Computed values

Compound & Space group & System & Functional & Remark & Result \\
\hline
Ba2PbHfO6 & P4/mmm, tetragonal & - & PBEsol & doubtful & mean electron mass 0.27 m_e \\
WN & P-6m2 & on the lattice of NbN & PET-OMat-S (machine-learned potential) & - & lowest optical phonon at the zone centre (negative if imaginary) 247.5 cm⁻¹ \\
Au2PbP2 & Cmcm, orthorhombic & +1.5% biaxial strain in the (001) plane & PBEsol & - & density of states within about 0.2 eV of the Fermi level 0.322 states/eV per atom; energy relative to the unstrained cell 4.930 meV/atom; mean in-plane stress, positive in tension 2.560 GPa \\
delafossite AuAlO2 & R-3m, rhombohedral & - & SevenNet-0 (machine-learned potential) & - & elastic constant C44 26.18 GPa; Poisson's ratio (Hill average) 0.354; longitudinal speed of sound in a polycrystal 5.248 km/s; transverse speed of sound in a polycrystal 2.492 km/s; elastic Debye temperature 369.6 K \\